Simulation summary

tetragonal ordered Sn0.875Ge0.125S0.25Se0.5Te0.25 [No. 107] was studied in DFT (LDA) (remark: doubtful: it includes the strain energy of another functional's geometry), where its mixing enthalpy with respect to P4mm Sn4SSe2Te and P4mm Ge4SSe2Te equals 12.90 meV atom⁻¹.